Simulation summary

DFT-r2SCAN run on LaCuSe₂ (P2₁/c) finished: r2SCAN band gap without spin-orbit coupling = 1.20 eV
r2SCAN+rVV10 run on C₆H₁₆Cl₂GeP₂ (C2/c) finished: elastic shear modulus = 6.8 GPa, modulus of elasticity in tension = 17.6 GPa, negative ratio of transverse to axial strain = 0.28, calculated density = 1.73 g cm⁻³, incompressibility K = 13.1 GPa, universal anisotropy index A^U = 0.49
DFT-r2SCAN run on Nb₁₄WRh (Cmmm) finished: density of states at the Fermi energy including spin-orbit interaction = 0.96 per eV per atom, cohesive energy Ec including the spin-orbit interaction = 6.44 eV atom⁻¹
DFT-r2SCAN run on Ti₂CrNi (P4/mmm) finished: saturation magnetization = 0.13 T, DOS spin polarization at EF = -52 %
DFT-r2SCAN run on CaCu₂SiS₄ (I4̄2m) finished: elastic shear modulus = 17.1 GPa, modulus of elasticity in tension = 47.3 GPa, negative ratio of transverse to axial strain = 0.38, calculated density = 3.43 g cm⁻³, incompressibility K = 58.2 GPa, universal anisotropy index A^U = 2.2
DFT-r2SCAN run on SrCrU2N5 (Immm) finished: electron density-of-states effective mass = 4.9 m_0, conduction band effective density of states Nc at 300 K = 2.8e+20 per cm³, energy distance to the next-lowest conduction band with the same spin orientation = 0.11 eV, hole effective mass mh* = 6.7 m_0, hole density-of-states effective mass = 11 m_0, NV (300 K) = 8.9e+20 per cm³
r2SCAN+U run on Ce₂Cl₅F₂ (Cmmm) finished: dNN(Ce–F) = 2.25 Å, dNN(Ce–Cl) = 2.77 Å
DFT-r2SCAN run on VNi₉Si₂ (P4/mmm) (remark: metallic, and in good metals electrons carry most of the heat) finished: K/G = 2.09, P-wave velocity VP = 6.86 km s⁻¹, shear wave velocity = 3.71 km s⁻¹, Debye velocity = 4.14 km s⁻¹, Debye temperature = 562 K, minimum lattice thermal conductivity = 1.7 W/(m K)